Computed values

DFT (PBEsol) gives the band of the O-H stretch of OH bonded to Si (the higher in wavenumber of 2 such; one mode per cell) at the reacting site after the step O-HfCl3* + Me2NNH2 → O-HfCl2(NHNMe2)* + HCl (earlier: HfCl4 binds at O-H and loses Cl as HCl) on hydroxylated α-cristobalite SiO₂(101) (single silanols, 4.9 OH/nm²) (1.6 nm² supercell) (remark: such values missed their lab check in r2SCAN+rVV10; the product may have lower forms) a ν̃_harm of 3743 cm⁻¹.